First-principles data

We ran AM05 on SrIrCoB2 [I-4m2] and found that its density of states within about 0.2 eV of the Fermi level is 0.220 states/eV per atom.
When Mg4Pt2GaSi [P-6m2] is calculated with r2SCAN-L, the density of states within about 0.2 eV of the Fermi level is 0.156 states/eV per atom.